Simulation summary

We ran HSE06 on the (112) surface of CaBiS2F [P4/nmm] (ending in CaS over Bi, from the bulk band edges) and found that its E_vac − E_CBM is 3.7 eV.
We ran r2SCAN+rVV10 on the Cd4BeSe5(132) surface [I-4] (terminated by Se over Cd4BeSe3, from the bulk band edges) and found that its E_vac − E_CBM is 4.6 eV.
When the La2MgRuO6(10-14) surface [R-3] (terminated by 2 O over La2MgRuO2, from the bulk band edges) is calculated with HSE06, the E_vac − E_CBM is 3.5 eV.
When the NaGdO2(100) surface [I41/amd] (terminated by NaGdO2 over NaGdO2, from the bulk band edges) is calculated with HSE06, the E_vac − E_CBM is -0.1 eV.
When the NaMnF4(010) surface [P21/c] (terminated by F over F and NaMn, from the bulk band edges) is calculated with HSE06, the E_vac − E_CBM is 4.9 eV.
When the ordered Mg0.5Zn0.5Se(100) surface [P-4m2] (terminated by ZnSe over MgSe, from the bulk band edges) is calculated with HSE06, the E_vac − E_CBM is 3.9 eV.
We ran r2SCAN on the (010) surface of Zn2AsPO7 [Cm] (ending in Zn over O, from the bulk band edges) and found that its E_vac − E_CBM is 3.6 eV.
We ran HSE06 on the huntite-type YSc3(BO3)4(01-12) surface (terminated by a half layer of O over YBO (out of YScB2O2), a half layer of O and O, from the bulk band edges) and found that its E_vac − E_CBM is 1.3 eV.
We ran HSE06 on the Sb2Se2S(0001) surface [R-3m] (terminated by Se over Sb, from the bulk band edges) and found that its E_vac − E_CBM is 4.9 eV.
We ran HSE06 on the (102) surface of Hg2CdZnS4 [I-42m] (ending in S over Hg2CdZnS2, from the bulk band edges) and found that its E_vac − E_CBM is 4.9 eV.
When the (110) surface of Ba3Bi2(PO4)4 [C2/c] (ending in O (out of 3 O) over 2 O (out of 3 O) and Ba, from the bulk band edges) is calculated with HSE06, the E_vac − E_CBM is 1.7 eV.
When the (10-10) surface of YScO3 [P63cm] (ending in O over YScO, O and YScO3, from the bulk band edges) is calculated with HSE06, the E_vac − E_CBM is 1.0 eV.